Simulation summary

Within r²SCAN, Hf2Rh4Si4Zr (#71) is found to have a dNN(Rh–Si) of 2.36 Å, a dNN(Hf–Si) of 2.80 Å and a dNN(Zr–Si) of 2.84 Å.
La6PdTe5 (#12) was studied in r²SCAN+rVV10, where its main component Vzz of the EFG tensor at Pd equals -7.44 ×10²¹ V/m², its EFG asymmetry (Pd) equals 0.26, its Pd NQCC (absolute value) equals 119 MHz and its Pd NQR frequency ν_NQR (highest line) equals 35.1 MHz.
GaLa3OS5 (#62) was studied in r²SCAN, where its band-gap shift per unit pressure equals -23.1 meV/GPa, its calculated band-gap deformation potential dE_g/d ln V equals 1.74 eV, its calculated aV (lowest direct gap) equals 1.74 eV and its inverse volume compressibility equals 75.1 GPa.
Within r²SCAN, Al2Si4Ta3 (#5) is found to have a CIELAB lightness L* of 73, an a* coordinate in CIELAB color space of 2, a CIELAB b* (+ yellow, − blue) of 0.00 and a CIE 1976 a,b chroma of 2.
Within r²SCAN, TiRh6Al5 (Cmmm) is found to have a wavelength of the dip in reflectivity of 600 nm and a reflectivity at the dip of 41 %.
indium telluride chloride (InTeCl) (#14) was studied in r²SCAN+rVV10, where its band-gap shift per unit pressure equals -4.7 meV/GPa, its calculated band-gap deformation potential dE_g/d ln V equals 0.08 eV, its calculated aV (lowest direct gap) equals -0.11 eV and its inverse volume compressibility equals 17.5 GPa.
Within r²SCAN, Ni13V2 (#2) is found to have a heat of formation of -0.09 eV per atom.
Within r²SCAN shifted to the HSE06 gap, Rb2CoRh2S4 (Fmmm) is found to have a long-wavelength limit of the optical refractive index n∞ of 2.79, an optical permittivity ε_opt of 7.80, a refractive index at a wavelength of 589 nm of 2.53, an optical anisotropy Δn in the long-wavelength limit of 0.533, a double refraction for 589 nm light of 0.559 and a photon energy at which the direct absorption coefficient reaches 1 μm⁻¹ of 1.46 eV.
Within r²SCAN, Nb2CrMn (P4/mmm) is found to have an average interband contribution to Im(ε) in the 800–2500 nm range of 26.
Within r²SCAN, C4CdMg3O12 (#155) is found to have an in-plane (ab) hole effective mass of 15 mₑ.
Within r²SCAN, O6TeThTl2 (#225) is found to have an energy separation between the two highest valence bands of 0.44 eV.
Within r²SCAN, Cu3La2Si3 (#38) is found to have a dNN(Cu–Si) of 2.37 Å, a Si–Si nearest-neighbor distance of 2.43 Å, a dNN(La–Cu) of 3.15 Å and a dNN(La–Si) of 3.16 Å.